Simulation summary

The (001) surface of Cs2IrOCl5 [Cmcm] (4.3 Å thick layer) was studied in HSE, where its E_vac − E_CBM equals 4.51 eV.